Crystal  Space group  System  Method  Remark  Result
LaCo₂Al₂B  P4/mmm, tetragonal  -  optB88-vdW  -  near-Fermi-level density of states (DOS, window half-width ≈ 0.2 eV) 0.629 states/eV per atom; degree of spin polarisation around E_F 9.10 %; largest on-site spin moment 0.510 μ_B
MgZnSn  P6₃/mmc, hexagonal  -  r2SCAN+SOC  doubtful  near-Fermi-level density of states (DOS, window half-width ≈ 0.2 eV) 0.296 states/eV per atom
RuPdInGa  Pmmm  -  LDA  -  near-Fermi-level density of states (DOS, window half-width ≈ 0.2 eV) 0.403 states/eV per atom; avg. Fermi velocity v_F 5.321 10⁵ m/s
Ti4InGa  C2/m  -  AM05  -  near-Fermi-level density of states (DOS, window half-width ≈ 0.2 eV) 0.872 states/eV per atom
Hf₂WCu  P4/mmm, tetragonal  cell parameters taken from Ti₂WCu  r2SCAN  -  near-Fermi-level density of states (DOS, window half-width ≈ 0.2 eV) 0.740 states/eV per atom; avg. Fermi velocity v_F 4.734 10⁵ m/s
Sc3TiSn2N2  P3m1  -  MS2  -  near-Fermi-level density of states (DOS, window half-width ≈ 0.2 eV) 0.398 states/eV per atom
AgGaSn₂  P4/mmm, tetragonal  -  r2SCAN  -  near-Fermi-level density of states (DOS, window half-width ≈ 0.2 eV) 0.375 states/eV per atom; avg. Fermi velocity v_F 10.03 10⁵ m/s; polarization-averaged intraband plasma energy 8.372 eV; intraband plasma frequency ω_p (E ∥ ab) 9.165 eV; Drude plasma energy ħω_p along the c axis 6.499 eV; ⟨ρλ⟩ (orientational average) 9.246 10⁻¹⁶ Ω m²
TiMo₅  Cmmm, orthorhombic  cell parameters taken from VMo₅  HSE03  -  near-Fermi-level density of states (DOS, window half-width ≈ 0.2 eV) 0.382 states/eV per atom
NbTe₂  R3m, rhombohedral  -  r2SCAN+D3(BJ)  -  near-Fermi-level density of states (DOS, window half-width ≈ 0.2 eV) 0.925 states/eV per atom; avg. Fermi velocity v_F 2.618 10⁵ m/s
D019 WIr₃  P6₃/mmc, hexagonal  -  mBEEF  doubtful  near-Fermi-level density of states (DOS, window half-width ≈ 0.2 eV) 0.565 states/eV per atom
TiWS₂Se₂  Cm, monoclinic  -  SCAN+rVV10  -  near-Fermi-level density of states (DOS, window half-width ≈ 0.2 eV) 0.449 states/eV per atom
RuRh₃Al₄  P4/mmm, tetragonal  cell parameters taken from RuCo₃Al₄  PBEsol  -  near-Fermi-level density of states (DOS, window half-width ≈ 0.2 eV) 0.189 states/eV per atom
ZrVW₄  F4̄3m, cubic  -  LDA  -  near-Fermi-level density of states (DOS, window half-width ≈ 0.2 eV) 0.681 states/eV per atom
NiCuAl  Cmcm, orthorhombic  (010) plane strained biaxially by -2.4%  r2SCAN  -  near-Fermi-level density of states (DOS, window half-width ≈ 0.2 eV) 0.291 states/eV per atom; strain energy per atom 14.71 meV atom⁻¹; ⟨σ_∥⟩ (tension positive) -8.878 GPa
ordered Fe₃Sn₀.₅Ge₀.₅  P4/mmm, tetragonal  -  r2SCAN  -  near-Fermi-level density of states (DOS, window half-width ≈ 0.2 eV) 0.397 states/eV per atom; degree of spin polarisation around E_F -8.07 %; largest on-site spin moment 2.789 μ_B
B8 AlAs  -  -1% uniaxial deformation along [0001]  WC  -  near-Fermi-level density of states (DOS, window half-width ≈ 0.2 eV) 0.173 states/eV per atom; avg. Fermi velocity v_F 7.249 10⁵ m/s